formula & space group & case & measured & theory & remark & result \\
\hline
NbS$_{2}$Cl$_{2}$ & C2/m & [001] axis strained uniaxially by -2.4% & - & WC & - & hole effective mass m$_{h}$* harmonically averaged over directions 2.033 m0 \\
ordered Mg$_{0.375}$Hg$_{0.375}$Zn$_{0.25}$S & C2/m & - & - & r2SCAN meta-GGA & - & hole effective mass m$_{h}$* harmonically averaged over directions 0.630 m0 \\
TiSiC2 & P3m1 & - & - & DFT-LDA & doubtful & hole effective mass m$_{h}$* harmonically averaged over directions 1.450 m0 \\
Pb$_{2}$HfSnO$_{6}$ & I4/m & - & - & DFT (PBE) & - & hole effective mass m$_{h}$* harmonically averaged over directions 0.921 m0 \\
Ge$_{2}$Ga$_{2}$O$_{5}$ & P-3m1 & at 0.5 GPa & - & rev-vdW-DF2 & - & hole effective mass m$_{h}$* harmonically averaged over directions 1.069 m0 \\
MnSiN$_{2}$ & Pna2$_{1}$ & +1% (010) biaxial strain, out-of-plane dimension fixed & - & r2SCAN meta-GGA & - & hole effective mass m$_{h}$* harmonically averaged over directions 1.358 m0; maximum spin magnetic moment on a single atom 4.286 μB; total energy per atom referenced to zero strain 2.773 meV per atom; mean in-plane stress σ$_{∥}$ (positive = tensile) 4.321 GPa \\
BaPbZrHfO$_{6}$ & Pmmm & - & - & DFT-LDA & doubtful & hole effective mass m$_{h}$* harmonically averaged over directions 1.631 m0 \\
TiSn$_{2}$SiO$_{8}$ & P3m1 & at 4 GPa & - & DFT (PBEsol) & doubtful & hole effective mass m$_{h}$* harmonically averaged over directions 3.045 m0 \\
ordered LiNb$_{0.5}$Ta$_{0.5}$O$_{3}$ & R3 & - & - & DFT (PBE) & doubtful & hole effective mass m$_{h}$* harmonically averaged over directions 1.960 m0 \\
ordered W$_{0.5}$Mo$_{0.5}$SeTe & P-6m2 & - & - & r²SCAN+D3(BJ) & - & hole effective mass m$_{h}$* harmonically averaged over directions 0.625 m0; Voigt–Reuss–Hill shear modulus 35.58 GPa; VRH-averaged elastic modulus E 85.19 GPa; elastic stiffness c11 164.4 GPa; elastic stiffness c12 33.85 GPa \\
HfPtS$_{4}$ & P2/m & - & - & WC & - & hole effective mass m$_{h}$* harmonically averaged over directions 0.588 m0 \\
TiO$_{2}$ & P6$_{2}$22 & (10-10) biaxial strain, ε = -1% & unstrained TiO2 (anatase, I41/amd): hole mass 0.8 m_e (298 K) & DFT (PBE) & doubtful & hole effective mass m$_{h}$* harmonically averaged over directions 1.732 m0 \\
Sn$_{3}$PtS$_{7}$Se & R3m & [0001] axis strained uniaxially by +1% & - & PW91 & - & hole effective mass m$_{h}$* harmonically averaged over directions 0.940 m0 \\
Pb$_{2}$ZrSnO$_{6}$ & Fm-3m & - & - & rSCAN & doubtful & hole effective mass m$_{h}$* harmonically averaged over directions 0.820 m0 \\
ordered Ge$_{1.5}$Si$_{1.5}$N$_{4}$ & P-6 & - & - & DFT (PBEsol) & doubtful & hole effective mass m$_{h}$* harmonically averaged over directions 1.686 m0 \\
ScGaAl$_{2}$O$_{6}$ & R3 & - & - & PW91 & doubtful & hole effective mass m$_{h}$* harmonically averaged over directions 1.073 m0 \\
PbFCl-type SrFCl & - & [100] axis strained uniaxially by -1.5% & - & DFT (PBEsol) & - & hole effective mass m$_{h}$* harmonically averaged over directions 1.418 m0; total energy per atom referenced to zero strain 1.086 meV per atom; uniaxial tensile stress (negative in compression) -1.073 GPa \\
Hf3ZrO8 & P-4m2 & - & - & DFT (PBEsol) & doubtful & hole effective mass m$_{h}$* harmonically averaged over directions 1.256 m0 \\
Sc3YB2N6 & Cm & -3% biaxial strain in the (100) plane & - & GLLB-SC & doubtful & hole effective mass m$_{h}$* harmonically averaged over directions 1.778 m0 \\
In2Al3As5 & R3m & -4.5% biaxial strain in the (0001) plane, other dimensions held & - & DFT (PBEsol) & - & hole effective mass m$_{h}$* harmonically averaged over directions 0.182 m0; total energy per atom referenced to zero strain 55.24 meV per atom; mean in-plane stress σ$_{∥}$ (positive = tensile) -8.639 GPa \\
AsF$_{5}$ & P6$_{3}$/mmc & - & - & r²SCAN+D3(BJ) & doubtful & hole effective mass m$_{h}$* harmonically averaged over directions 8.432 m0 \\
PbCd$_{5}$S$_{3}$Se$_{3}$ & Cm & - & - & DFT (PBEsol) & doubtful & hole effective mass m$_{h}$* harmonically averaged over directions 0.802 m0 \\
Tl$_{2}$YAuCl$_{6}$ & Fm-3m & - & - & DFT (PBE) & - & hole effective mass m$_{h}$* harmonically averaged over directions 0.852 m0 \\
ordered Hf$_{0.25}$Ti$_{0.75}$O$_{2}$ & C2/m & [001] axis strained uniaxially by +1.5% & - & DFT (PBE) & - & hole effective mass m$_{h}$* harmonically averaged over directions 3.590 m0; total energy per atom referenced to zero strain 1.143 meV per atom; uniaxial tensile stress (negative in compression) 2.215 GPa \\